Computed values

ice VIII (H2O), (001)-plane biaxial strain: -0.5% by GW (G0W0 from PBE) -> computed lowest direct band-gap energy E_dir 8.900 eV [experimental value: unstrained H2O (ice, P63/mmc): optical gap 7.4 eV (ultraviolet absorption edge)]
YSiGeNbS8 (space group I-4m2) by r2SCAN -> computed lowest direct band-gap energy E_dir 1.142 eV
Fe2Ta4S5Se5 (space group Cm), alternating spin-up and spin-down (001) planes by PBE+D3(BJ) -> density of states within about 0.4 eV of the Fermi energy 0.385 states/eV per atom, highest spin magnetic moment among all atomic sites 0.898 μB, total energy with respect to the ferromagnetically initialised solution 7.70 meV per Fe atom
half-Heusler ScPtSb by CHGNet 0.3.0 (machine-learned potential) (remark: without LO-TO splitting) -> maximum zone-center phonon frequency (no LO-TO splitting) 101 cm-1
AlGa2PAs2 (space group Imm2) by GFN1-xTB (tight binding) -> isotropic shear modulus μ (Hill approximation) 32.14 GPa, Young's modulus (Voigt–Reuss–Hill average) 81.63 GPa, Poisson's ratio (Voigt–Reuss–Hill average) 0.270, Vickers hardness (empirical model) 4.853 GPa, longitudinal sound velocity v_l (polycrystalline) 4.912 km s⁻¹, v_t (polycrystal) 2.757 km s⁻¹
Pb2SnHf3O9 (space group P-3m1) by r2SCAN+rVV10 -> reciprocal of the direction-averaged inverse hole effective mass 0.500 mₑ
TaVN2 (space group P-6), -0.75% [0001] uniaxial strain by SevenNet-0 (machine-learned potential) -> mean atomic volume 10.6 A^3/atom
KV2O5 (space group Pmmn) by PBE+U -> lattice constant a 3.710 Å, b 11.39 Å, cell length c 5.855 Å
Lu2ZrN2S2 (space group P-6m2), same cell size and shape as Y2ZrN2S2 by PBE -> ⟨d_NN⟩ 2.456 Å, mean distance between the lutetium site and the 6 closest atoms 2.613 Å
Pd2BiAs (space group P-6m2) by LAK (remark: doubtful: it relaxed to a cell whose proportions differ from the given one's by over 8%) -> mean atomic volume 21.8 A^3/atom
Ti4IrCo6Ge6 (space group Im-3m) by PBE -> lattice constant a 7.734 Å
BeCd4Se2Te3 (space group Cm), +1% [001] uniaxial strain by PBEsol -> elastic strain energy 0.269 meV per atom, tension-positive uniaxial stress 0.331 GPa
Cs6Co2O5 (space group P42/mnm) by r2SCAN -> magnetic moment 0.00 μB per atom
hexagonal GeSb2Te4 (space group R-3m), +1.8% shear strain between [11-20] and [1-100] by PBE -> ⟨d_NN⟩ 2.999 Å, shortest Ge–X distance (X in the first shell) 2.979 Å, maximum first-shell Ge–neighbour separation r_max 2.997 Å
HfZrSeS3O2, 2D form by PBE -> reciprocal of the direction-averaged inverse hole effective mass 0.385 mₑ
SrWO3 (space group Pm-3m) by r2SCAN -> density of states within about 0.2 eV of the Fermi energy 0.326 states/eV per atom, isotropic shear modulus μ (Hill approximation) 83.62 GPa, Young's modulus (Voigt–Reuss–Hill average) 221.7 GPa, second-order elastic constant C11 411.8 GPa, second-order elastic constant C12 111.8 GPa, second-order elastic constant C44 55.35 GPa
Th2N2Se (space group I4/mmm) by PBEsol -> enthalpy of formation -1.95 eV atom⁻¹
CrB-type HfAl, P = 20 GPa by PBEsol -> density of states within about 0.2 eV of the Fermi energy 0.550 states/eV per atom, Fermi velocity averaged over the Fermi surface 4.707 10⁵ m/s
Mg6AuPd (space group P4/mmm) by PET-OMat-S (machine-learned potential) -> enthalpy of formation -0.35 eV atom⁻¹
RuBN2 (space group P-6m2) by PBE -> computed energy band gap 0.00 eV
MgSn2ZnO4 (space group P4mm) by SevenNet-0 (machine-learned potential) (remark: doubtful: it includes the strain energy of another functional's geometry) -> enthalpy of formation -1.49 eV atom⁻¹
K2SeBr6 (space group Fm-3m), +2% [111] uniaxial strain by GLLB-SC (remark: doubtful) -> reciprocal of the direction-averaged inverse hole effective mass 1.933 mₑ
CaVOF4 (space group Fdd2) by PBE+U -> enthalpy of formation -3.41 eV atom⁻¹
Hg2SnSe2Te (space group I4/mmm) by MACE-MPA-0 (machine-learned potential) -> bulk modulus B_0 50 GPa
RbI3 (space group I4/mmm) by PBEsol -> mean atomic volume 40.8 A^3/atom
Mg3Zn2S5 (space group Immm), -3% [010] uniaxial strain by PBE -> computed lowest direct band-gap energy E_dir 1.223 eV
Mg2SnBr6, sheet, +0.8% biaxial strain in its plane by PBEsol -> ⟨d_NN⟩ 2.709 Å, distance between the outermost atomic planes 3.239 Å, shortest Sn–X distance (X in the first shell) 2.956 Å, maximum first-shell Sn–neighbour separation r_max 2.975 Å
face-centered cubic Mg by r2SCAN -> bulk modulus B_0 40 GPa [experimental value: Mg (P63/mmc): bulk modulus 34 GPa (polycrystal, 298 K, approximate)]
ScAlO3 (space group R3c), +2% uniaxial strain along [1-100] by PBEsol (remark: doubtful) -> electron effective mass m* 5.94 mₑ
Ge5Si (space group P3m1), -2% biaxial strain in the (0001) plane by Tersoff (force field) -> mean atomic volume 21.5 A^3/atom
orthorhombic tridymite (SiO2) (space group C2221), -0.75% biaxial strain in the (001) plane by PBEsol -> elastic strain energy 0.571 meV per atom, average in-plane stress (tensile positive) -0.411 GPa
Sc3In2Ga3 (space group P-6m2) by PBE -> density of states within about 0.2 eV of the Fermi energy 0.850 states/eV per atom